Crystal; Space group; Functional; Result
Sr2PtSi2 (strontium platinum silicide); No. 12; r2SCAN meta-GGA; "Pt–Si nearest-neighbor distance 2.45 Å; Si–Si nearest-neighbor distance 2.46 Å; Sr–Si nearest-neighbor distance 3.16 Å"
YbMgNiH4; P213; r2SCAN+SOC; "spin splitting of the valence band 6 meV; energy separation of the spin-split conduction bands 10 meV"
C20H34N2NiO10; No. 2; r2SCAN+rVV10; net magnetic moment μ 0.0 μB per atom
Ni-Rh-Ir compound NiRh3Ir12; No. 123; r2SCAN meta-GGA; magnetic moment on the nickel atom 0.88 μB
NaAg2AsCl6; No. 146; r2SCAN+rVV10; "hole eff. mass (ab plane) 7.1 m_0; c-axis hole mass mh,c 5.9 m_0"
SnVSe4; C2/m; r2SCAN+rVV10; "V–Se nearest-neighbor distance 2.54 Å; Sn–Se nearest-neighbor distance 2.68 Å"
Ag2Ga2Te3S; No. 5; HSE06 hybrid DFT; calculated VBM–CBM gap 1.4 eV
Pb2Mn3(HPO4)2(PO4)2; No. 14; r2SCAN+U; "effective hole mass along a direction tilted 5° from the c axis 14 m_0; mh at 5° to the (100) plane normal 42 m_0"